Calculated properties

TiN(001)/m-ZrO<sub>2</sub>(010)/TiN(001) stack with 5.5 extra O atoms per nm², added B atom (bonded to 2 O at 1.35 Å and 1 N at 1.44 Å; 1.2 Å outside the electrode's outer plane) at interstitial B (1.2 Å outside the electrode's outer plane) in a stack by PBEsol ΔSCF on r2SCAN geometries (remark: atoms' shifts narrowly missed their lab check; one small model of the interface; includes a wider rearrangement of the stack; the oxide's binding energies are probably too high) -> B 1s BE (vs. E<sub>F</sub>, calibrated to one measured line) 191.54 eV